Simulation summary

r2SCAN+rVV10 gives trigonal WTeS (P-3m1) a density of 8.63 g/cm³, an energy above competing phases of 107 meV/atom and a cohesive energy of 5.07 eV/atom.